Simulation summary

Mg2Cd2S3Te (#160), arsenic dopant on a tellurium site, 1/4 substitution
functional: SOGGA
substitution energy E_sub: 1.40 eV

delafossite PdCoO2, rhodium dopant on a palladium site, 1/7 substitution
functional: r²SCAN+SOC
substitution energy E_sub: 0.18 eV

In7N6As (P1), S substituting for N (site 3 of 6), 1 in 12
functional: MACE-MPA-0 (machine-learned potential)
substitution energy E_sub: -0.62 eV

intermetallic TiIrCo2 (#123), hafnium dopant on a titanium site, 1/8 substitution
functional: DFT (PBEsol)
substitution energy E_sub: 0.27 eV

ordered In0.5Al0.5Sb (#6), tin dopant on an indium site (site 3 of 3), 1/12 substitution
functional: PET-OMAD-S+D3(BJ) (machine-learned potential)
substitution energy E_sub: 0.13 eV

barium platinum zinc silicide Ba2Pt3ZnSi4 (#21), lanthanum dopant on a barium site, 1/6 substitution
functional: HSE06 hybrid DFT
substitution energy E_sub: -1.84 eV

calcium palladium silicide Ca2Pd3Si (#166), arsenic dopant on a silicon site, 1/4 substitution
functional: PET-MAD-S 1.6 (machine-learned potential)
substitution energy E_sub: -0.27 eV

intermetallic Ti3Ni4 (#148), rhodium dopant on a titanium site, 1/12 substitution
functional: DFT-LDA
remark: doubtful: it includes the strain energy of another functional's geometry
substitution energy E_sub: 0.25 eV